Calculated properties

Crystal	Symmetry	System	Functional	Frequency below which heat is carried (50%) [cm-1]	Frequency below which heat is carried (90%) [cm-1]
YCuMnTe3	Cmcm	at 300 K	r2SCAN+rVV10	27	83